First-principles data

Ir$_{4}$Sb$_{4}$SeS$_{3}$ (R3) / HSE03 / theoretical band-gap energy: 1.9 eV
CsB$_{3}$S$_{5}$ (P1), uniaxial [100] strain of +3%, laterally clamped / hybrid DFT (HSE06) / theoretical band-gap energy: 3.6 eV
CoAgCu$_{6}$ (Pmm2) / DFT (PBEsol) / volume per atom: 12 Å³ per atom
Ga$_{2}$InAs$_{2}$Sb (P3m1) / WC / E$_{form}$: -0.2 eV/atom